First-principles data

MgO (magnesium monoxide) in Fm-3m, Rh substituting for Mg, spin magnetic moments of 0 and 1 μB in charge states +1 and 0, respectively; DD-r2SCAN (remark: such values missed their lab check); emission FWHM at 0 K for electron capture in charge state +1 0.81 eV; FWHM at 0 K of the luminescence from hole capture by a centre of charge 0 0.78 eV
adsorbate-free Cu (111) facet, C atom (bonded to 3 H and N; one of 8 alike) of intact adsorbed Ti(NMe2)4, at a coverage of 0.67/nm²; RPBE ΔSCF on r2SCAN+rVV10 geometries (remark: not checked against measurements); core-level C 1s binding-energy shift (relative to C bonded to 3 H and N in gaseous Ti(NMe2)4, a mean over 8 such atoms, after adding the adsorbate-free surface's work function) -0.47 eV
amorphous ternary oxide containing indium and zinc in a mole ratio of 2 to 1, In atom (bonded to 6 O; 2.71 Å from the defect) at interstitial H (charge +1; as a hydroxyl; nearest metals In at 2.7 Å, In at 2.8 Å, Zn at 2.8 Å, In at 2.9 Å and In at 3.1 Å); LAK on r2SCAN geometries (remark: such values missed their lab check, which had only other elements; a learned potential made the glass); ¹¹⁵In quadrupole coupling C_Q (eQV_zz/h) -256 MHz
W (wolfram) in Im-3m, ordered alloy formed by replacing 1 out of every 16 W atoms with In, neutral W15In supercell, space group Pm-3m, uniaxial tension along [100], transverse stresses relaxed; r2SCAN; separation of the neighboring tungsten atoms pulled apart most under tensile loading to 0% strain 3.239 Å; separation of the neighboring tungsten atoms pulled apart most under tensile loading to 1% strain 3.275 Å; separation of the neighboring tungsten atoms pulled apart most under tensile loading to 2.5% strain 3.330 Å; separation of the neighboring tungsten atoms pulled apart most under tensile loading to 5% strain 3.422 Å; separation of the neighboring tungsten atoms pulled apart most under tensile loading to 7.5% strain 3.517 Å; separation of the neighboring tungsten atoms pulled apart most under tensile loading to 10% strain 3.615 Å